DFT results

TiTaC2 (space group P4/mmm) by DFT (r2SCAN) -> total magnetic moment per atom 0.00 Bohr magnetons per atom
spinel MgRh<sub>2</sub>O<sub>4</sub>(311) surface (space group Fd-3m) by DFT (r2SCAN) -> surface energy γ 1.94 J/m²